We ran DFT-r2SCAN on Sc₄InGa₃ in Pmm2, no. 25 and found that its total magnetic moment per atom is 0.07 μ_B/atom.

We ran DFT-r2SCAN on ScNbRh2 in P4/mmm and found that its bare Drude plasma energy is 5.53 eV, its minimum principal-axis bare plasma energy ħω_p,min is 5.23 eV, its lowest-energy plasmon is 11.87 eV, its plasmonic figure of merit −ε′/ε″ at 633 nm is 0.16, its solar energy absorption of an opaque layer is 39 % and its T_vis of a 10 nm film is 22 %.